Simulation summary

## CaRh2Ge2 (calcium rhodium germanide) (I4/mmm), (101) single crystal, transport along [010], fully diffuse surface scattering (p = 0)
r2SCAN + a Boltzmann size-effect model results
remark: not checked against measurements; its bulk resistivity comes from a calculation that missed its lab check
thin-film resistivity at 295 K and 5 nm thickness: 38.3 μΩ-cm
thin-film resistivity at 295 K and 10 nm thickness: 27.6 μΩ-cm
thin-film resistivity at 295 K and 20 nm thickness: 21.9 μΩ-cm

## gas-phase DEA reaction O3 + e⁻ → O2 + O⁻, parent molecule: ozone
PBE0-D3(BJ)//ωB97X-D3(BJ) results
remark: not checked against measurements
thermochemical threshold at 0 K: -0.67 eV

## Br-precovered (8.8 atoms/nm²), Si-terminated C54-TiSi2(111) with adsorbed Si3H8, periodic surface cell of 1.36 square nanometres
rev-vdW-DF2 results
remark: the surface itself rearranges; the layer rearranges into a lower form than its reference; it may split as it lands; the search may have missed a lower arrangement of the layer; may include a further rebuilding of the surface; the layer is metastable
net charge of the adsorbed species by Bader analysis: 0.00 e
work-function difference between the surface with and without the adsorbate: 0.01 eV
wavenumber of the stiffest harmonic adsorbate mode: 2161 cm-1

## O2 adsorbed on Ru(10-15)
r2SCAN+rVV10//rev-vdW-DF2 results
remark: the same calculation in rev-vdW-DF2 missed its lab check; some starts fell apart, so it may be short-lived
adsorbate binding energy (negative = attractive): -2.80 eV
energy of formation from H2O(g) and H2(g): 2.17 eV

## dehydrated amorphous SiO2 with 1.4 free OH groups per nm² and strained, exposed Si atoms, reaction [C6H5N]H* + MoO2Cl2 → [C6H5N]MoO2Cl* + HCl at a full inhibitor layer of aniline (bound by aniline → C6H6N* + H*; 1.4 per nm²), 1.45 nm² supercell, gas pressure 10 Pa
transition-state theory on rev-vdW-DF2//r2SCAN+rVV10 results
remark: not checked against measurements; one patch of a glass that a learned potential made; the slab has a lower form; with estimated vibrations
Arrhenius activation energy of the reaction from the adsorbed state at 400 °C: 1.14 eV
log10 of the forward rate constant from the adsorbed state (s⁻¹) at 400 °C: 4.7
log10(k_−1/s⁻¹) for the reverse step at 400 °C: 9.3
log10 γ (γ = reaction probability per collision) at 400 °C: -9.9

## amorphous InGaZnO4 of low density (4.75 g/cm³), O atom (bonded to 1 In and 2 Ga; 2.95 Å from the defect) at interstitial H (charge -1; as H on metal; nearest metals Ga at 1.6 Å, Zn at 2.1 Å, Ga at 3.2 Å, Zn at 3.4 Å and In at 3.7 Å)
DFT (r2SCAN) results
remark: not checked against measurements; a learned potential made the glass; usually not the lowest form at this charge; without the cell's charged background, about 0.2 eV higher per unit of positive charge; with the core hole its sign may differ
O 1s XPS binding energy shift (initial-state approximation) referenced to the mean of all O sites in the defect-free film: 0.30 eV
initial-state O 1s core-level binding energy shift relative to the same atom in the defect-free structure: -0.24 eV

## magnesium-doped ZnO, hexagonal BN-like polymorph with planarity enforced, 16.7% cation-site doping, in-plane lattice fixed to that of wurtzite (0001) at -2% biaxial strain, one Zn40Mg8O48 special quasirandom structure
DFT (PBEsol) results
remark: not checked against measurements
relative energy (wurtzite film = 0): 318.0 meV per formula unit

## beta-Si3N4, substitutional Mg on the Si site (Mg_Si), charge -1, Cs symmetry, atom: the defect's Mg, with 4 N as neighbours
DFT (r2SCAN) results
ωE (stiffest axis, all other atoms clamped): 507 cm-1
middle principal Einstein frequency of the atom with the rest of the lattice held fixed: 463 cm-1
lowest principal Einstein frequency of the atom with the rest of the lattice held fixed: 384 cm-1